Calculations on SnH6C2OSF2 (space group P-1) with r2SCAN+rVV10 yield a compression modulus of 13 GPa.
Calculations on Na2Pd3O4 (space group Immm, #71) with r2SCAN shifted to the HSE06 gap yield a refractive index in the long-wavelength limit of 2.56, an electronic dielectric constant of 6.53, a refractive index n (λ = 589 nm) of 2.80, a Δn(λ → ∞) of 0.486, a birefringence at 589 nm of 0.709 and a direct absorption onset at α = 1 μm⁻¹ of 2.82 eV.
Calculations on NaWBr6 (space group C2/c) with r2SCAN+U+rVV10 yield a shortest W–Br bond length of 2.46 Å and a shortest Na–Br bond length of 3.11 Å.
Calculations on Ba6Gd2W3O18 (space group R-3m, #166) with HSE06 yield a calculated band gap of 4.1 eV.
Calculations on Sc2CoNi (space group Fm-3m, #225) with r2SCAN yield an orbital-resolved DOS at EF for Sc 3d (eV⁻¹ per Sc atom) of 0.35, an orbital-resolved DOS at EF for Co 3d (eV⁻¹ per Co atom) of 0.12 and an orbital-resolved DOS at EF for Ni 3d (eV⁻¹ per Ni atom) of 0.11.
With r2SCAN, we obtain for cobalt digermanide (space group Fm-3m, #225) a density of states at the Fermi level of 0.42 per eV per atom.
With r2SCAN shifted to the HSE06 gap, we obtain for MgSn(CO3)2 (space group R-3, #148) a n(E ⊥ c) at 589 nm of 2.01 and a refractive index along the c axis at 589 nm of 1.78.
With r2SCAN, we obtain for Ba2AlGe (space group Amm2) a size of the Ge NMR quadrupolar coupling CQ of 14.7 MHz and a highest Ge NQR frequency of 2.36 MHz.
Calculations on NaAg2SnF8 (space group P2/m, #10) with r2SCAN+rVV10 yield an enthalpy of formation of -2.2 eV atom⁻¹.
With r2SCAN, we obtain for Sr2Ag3AlGe4 (space group P-4m2, #115) a shortest Ag–Ge bond length of 2.59 Å, a shortest Al–Ge bond length of 2.66 Å and a shortest Sr–Ag bond length of 3.30 Å.
With r2SCAN+rVV10, we obtain for RbSc5Te8 (space group C2/m, #12) an energy spacing of the two uppermost valence bands of 0.01 eV.
With r2SCAN, we obtain for SrAlGeF (space group P4/nmm, #129) a density of states at the Fermi level of 0.061 per eV per atom.